Calculated properties

Within rev-vdW-DF2, BaSrCaS3 (No. 12) is found to have a mean atomic volume of 27.6 Å^3/atom.
LaPtAu2 (No. 139) was studied in r2SCAN, where its mean atomic volume equals 20.8 Å^3/atom.